α-cristobalite SiO2(101) with 4.9 single silanols per nm², reaction O-BH2* + H2O → O-BH(OH)* + H2 (co-reactant's ligand exchange; following O-H* + BH3 → O-BH2* + H2; the grafted B is bonded to one O of the surface), 1.63 nm² cell by r2SCAN+rVV10 → energy of the slab's highest occupied state with respect to vacuum prior to reaction -7.74 eV, position of the initial slab's lowest empty electronic state relative to E_vac -1.61 eV, change in outward dipole moment per cell from the initial surface to the transition state 0.25 e Å